Simulation summary

DFT-PBE run on LuIn2GaO6 [P-6m2] finished: electron band mass = 0.20 m_0
DFT (LDA) run on SrGeO3 [R32], under an applied pressure of 5 GPa finished: electron band mass = 0.34 m_0